First-principles data

[hybrid DFT (HSE06)] MgO [Fm-3m], vacancy of Mg, net spin 4 μB at charge +2 and 3 μB at charge +1 (remark: the spin is unsure): mass-weighted structural difference ΔQ = (Σ mi ΔR_i²)^½ between charge states +2 and +1 = 1.38 amu^½ Å, peak atomic displacement for the +2/+1 charge-state pair = 0.13 angstrom